CdIn (I41md) | PBEsol | magnetic moment: 0.00 μB per atom
Cs2In2O3 (Pnc2) | r²SCAN+rVV10 | density: 5.88 g/cm³ | cohesive energy: 3.74 eV/atom
ilmenite NiTiO3 (R-3), gap: G0W0, wavelength: 193, period: 100, width: 30, height: 150 | r²SCAN+U with the gap of VASP's G₀W₀@r²SCAN, with independent particles | film's refractive index n at 193 nm: 2.46 | film's extinction coefficient k at 193 nm: 0.93
CoSc3O6 (R-3), temperature: 300 | r2SCAN | lattice thermal conductivity in its best direction at 300 K by the Boltzmann equation in r2SCAN: 20.84 W/(m K) | mean lattice thermal conductivity with one isotope of each element at 300 K by the Boltzmann equation in r2SCAN: 19.97 W/(m K) | share of the heat-carrying phonons' scattering that is by four-phonon collisions at 300 K by the Boltzmann equation in r2SCAN: 2.3 % | free path beyond which half of the heat is carried at 300 K by the Boltzmann equation in r2SCAN: 75.2 nm | lattice thermal conductivity along a at 300 K by the Boltzmann equation in r2SCAN: 20.84 W/(m K) | lattice thermal conductivity along b at 300 K by the Boltzmann equation in r2SCAN: 20.84 W/(m K)
InPSe2S2 (C2/m) | DD-r²SCANH with spin-orbit coupling | calculated band gap: 2.09 eV
Sr4BiO7 (P21) | Boltzmann equation in the hybrid HSE06 | share of the lattice thermal conductivity that is tunnelling between modes at 300 K by the Boltzmann equation in HSE06: 28.00 % | mean width of the phonons, as a share of their frequency, at 300 K by the Boltzmann equation in HSE06: 4.80 %
Sr3SnS4 (Pmm2) | r²SCAN+rVV10 | volume: 26.8 Å³ per atom
Te5S (C2) | r²SCAN+rVV10 | shear modulus: 14 GPa | Young's modulus: 35 GPa
Sb2Se (P-3m1) | r²SCAN+rVV10 | shear modulus: 22 GPa | Young's modulus: 55 GPa
Cu2GeO3 (Cmc21) | HSE06 | formation energy: -1.04 eV per atom
LaGdO3 (Pna21) | HSE06, on the structure from r²SCAN | electronic permittivity: 4.07
CuTaO3 (R-3) | r²SCAN+U | highest vibration at Γ, without the longitudinal shift: 746 cm⁻¹ | share of the strongest infrared line in the strength of all: 37 % | strength of the strongest infrared line: 1740 km/mol per formula unit | strength per volume of all the infrared lines: 80.08 km/mol per Å³ | frequency of the strongest infrared line: 264 cm⁻¹